Computed values

| Formula | Space group | System | Functional | Result |
|---|---|---|---|---|
| (104) Al4 Co1 Fe3 surface | P4/mmm | outermost layer Al4 Co1 Fe3, subsurface Al4 Co1 Fe3 | r2SCAN | Fe magnetic moment (topmost sites, within atomic spheres) 2.62 Bohr magnetons; Co magnetic moment (topmost sites, within atomic spheres) 1.16 Bohr magnetons |
| Al1 Ga1 N2 | I-42d | Si(Al) | DD-RSH-CAM | donor level (+1/0) above Ev 4.82 eV; donor level (+1/0) below Ec 0.05 eV |
| (001) La6 P3 S2 Se1 surface | C2/m | outermost layer P, subsurface La and Se and, on the other side, outermost layer La, subsurface S | r²SCAN+rVV10 | surface energy γ̄ (mean of top and bottom surfaces) 1.53 J m-2; mean tensile surface stress averaged over in-plane directions 0.2 N/m |
| Li4WO5 | P-1 | Li vacancy, site 1f at 0.5 0 0.5 | r²SCAN with HSE06 band edges | unpaired-electron count n_unp at a net charge of +1 0.00; unpaired-electron count n_unp at a net charge of 0 1; unpaired-electron count n_unp at a net charge of -1 0.00 |
| (140) Ca3 Li2 N6 surface | Pmma | outermost layer 0.5 Ca (out of CaN), subsurface 0.5 N (out of 2 N), 0.5 N (out of CaN), a half-occupied layer of Li, a half-occupied layer of Li, CaN0.5 (out of CaN), a half-occupied layer of N, 1.5 N (out of 2 N), Ca0.5N (out of CaN) and Li | r2SCAN | work function 2.12 eV |
| (100) Bi3 Fe1 O7 surface | P2_1 | outermost layer 2 Bi, subsurface O | r²SCAN+U | Fe magnetic moment (topmost sites, within atomic spheres) 3.80 Bohr magnetons |
| HgF2 | Fm-3m | (110) surface, ending in HgF2 over HgF2, from the bulk band edges | r2SCAN | valence band maximum below the vacuum level 7.66 eV |
| Cd0.114Zn0.886Se | P63mc | random alloy | r²SCAN+rVV10 | mixing enthalpy ΔH_mix 5.6 meV/atom; symmetric Margules parameter W 0.110 eV per shared site; ρ_calc 5.39 g/cm3; departure of the cell volume from Vegard's law (positive if larger) -0.1 % |